Computed values

[RPBE ΔSCF on r2SCAN+rVV10 geometries] pristine Co(0001), surface Co atom (bonded to 9 Co, and to F of the adsorbate; 0.1 Å above the adsorbate-free surface's top heavy atom; one of 3 alike) beside reacted CF2 (split into CF (on Co) and F (on Co)), coverage 1.19 per nm² (remark: its lab check passed, but had no case like this; other products may be lower; about the mean of a spin-split line): core-level Co 2p3/2 binding-energy shift (relative to the substrate's own line) = -0.17 eV